Calculated properties

- vulcanite CuTe, sheet, layer count 1: DFT (LDA) density of states within about 0.2 eV of the Fermi level 0.345 states/eV per atom
- NaCl-type ScSb(001) surface, 14.7 Å thick film: DFT-PBEsol density of states within about 0.2 eV of the Fermi level 0.177 states/eV per atom
- 6R-TaS2 (space group R3m), sheet, 3 layers: optB88-vdW density of states within about 0.2 eV of the Fermi level 0.546 states/eV per atom
- γ-MoC (space group P-6m2), (11-20) surface, 5.8 Å film: DFT-PBE density of states within about 0.2 eV of the Fermi level 0.591 states/eV per atom